First-principles data

We ran r2SCAN+rVV10 on cobalt mercury tetraselenocyanate (I-4, #82) and found that its bulk modulus is 15 GPa.

When Fe1 Pd2 Pt2 (C2/m, #12) is calculated with r2SCAN, the bulk modulus is 215 GPa.

Experiment gives MgAl2O4 (spinel, Fd-3m) a mean surface energy of 1.8 J/m² (surface enthalpy, derived indirectly, oxide melt solution calorimetry). When the (100) surface of normal spinel magnesium aluminum oxide is calculated with r2SCAN, the surface energy is 1.61 J/m2.

When Sr3WN4 (Pmn21) is calculated with r2SCAN, the density is 5.38 g/cm³, the energy above competing phases is 49 meV/atom and the cohesive energy is 5.19 eV/atom.

When substitutional copper on the silicon site (Cu_Si) in moganite (silicon dioxide) is calculated with r2SCAN, against HSE06's band edges, the defect's donor level, below the conduction-band bottom is 7.16 eV, the defect's acceptor level, above the valence-band top is 2.56 eV, the defect's deepest level, from the nearer band edge is 2.85 eV, the peak of the defect's emission is 4.03 eV and the defect's classical barrier to capture is 4.55 eV.

We ran HSE06 on Ga7 La8 O24 V1 (P-1, #2) and found that its magnetic moment is 0.05 μB/atom.

We ran r2SCAN on La4 N4 Zr1 (P-3m1, #164) (ISPIN = 1) and found that its density is 6.88 g/cm³, its cohesive energy is 5.93 eV/atom and its states at Fermi level is 0.399 per eV per atom.

When CsCl-type ScIr is calculated with PBEsol, the shear modulus is 74 GPa and the Young's modulus is 197 GPa.

When Ag8 Cd3 In4 Mg1 (Pm-3m, #221) is calculated with r2SCAN, the shear modulus is 19 GPa and the Young's modulus is 52 GPa.

When the (31-2) surface of Co7 Fe3 (C2/m, #12) is calculated with r2SCAN, the work function is 4.86 eV.

When Bi2 Ga4 S9 (P2₁/m, #11) is calculated with a calculation of effective masses (r2SCAN on HSE06+D3's structure, without spin-orbit coupling), the density-of-states mass of the electrons is 1.05 mₑ, the density-of-states mass of the holes is 2.91 mₑ, the mean hole mass is 1.69 mₑ, the electrons' least distance to the next band, among the states near their edge is 0.00 eV, the electron mass in the lightest direction is 0.29 mₑ and the electron mass in the heaviest direction in r2SCAN is 1.33 mₑ.

When the (21-30) surface of C40 titanium disilicide is calculated with r2SCAN, the surface energy is 1.92 J/m2.

When LaYbS3 (Cmcm) is calculated with r2SCAN+rVV10, the bulk modulus is 76 GPa.

When substitutional bismuth on the selenium site (Bi_Se) in Cd4 S1 Se3 (Pmn2₁, #31) is calculated with the study of a defect (r2SCAN+rVV10, against HSE06's band edges), the defect's formation energy in mid-gap, under the growth that favours it is 1.52 eV.

We ran r2SCAN+rVV10 on S3 Sb1 Sc4 (P6₃/mmc, #194) and found that its shear modulus is 59 GPa and its Young's modulus is 147 GPa.

We ran r2SCAN+rVV10 on the (10-11) surface of tetraarsenic trisulfide (R-3m, #166) (remark: perhaps lowered by a distortion) and found that its surface energy is 0.47 J/m2.

We ran r2SCAN on FeRh3Sb8 (P2/m) and found that its volume is 22.2 Å³/atom.

When UCu4Si2 (Pnnm) is calculated with r2SCAN, the magnetic moment is 0.00 μB/atom.

We ran r2SCAN on Ag3 P1 Te4 (Pmn2₁, #31) and found that its bulk modulus is 41 GPa.

When As1 S2 Te1 (P1, #1) is calculated with G0W0 from r2SCAN, the theoretical excess of the least direct gap over the band gap by G0W0, before the exciton is 0.16 eV.

When Mg2InAsN4 (Pmn21) is calculated with r2SCAN, the binding energy of a hydrogen-like donor is 39.0 meV, the orbital radius of a hydrogen-like donor is 20.1 Å and the static permittivity that screens a point charge is 9.2.

We ran r2SCAN with spin-orbit coupling on Ag2 Ge1 Hg1 Te4 (I-4, #82) and found that its inversion energy by r2SCAN (negative if inverted) is 0.04 eV.

When Cs2BaP2O6 (R-3m) is calculated with r2SCAN+rVV10, the density is 4.49 g/cm³, the energy above competing phases is 9 meV/atom and the cohesive energy is 5.21 eV/atom.

We ran r2SCAN on hafnium carbodiimide (Pbcn, #60) and found that its depth of the self-trapped hole's level is 1.14 eV and its hole self-trapping energy is 0.23 eV.